Formula	Symmetry	Theory	Calculated absorption edge offset above Eg [eV]	Direct absorption edge (α = 10 μm⁻¹) [eV]	Direct optical absorption coefficient α at λ = 589 nm [per μm]	Maximum theoretical PV efficiency for a 0.5-micrometer-thick absorber (direct absorption only) [%]
Sr3Ce3NpN8	R-3m	r²SCAN shifted to the HSE06 gap	0.06	3.23	0.00	11.9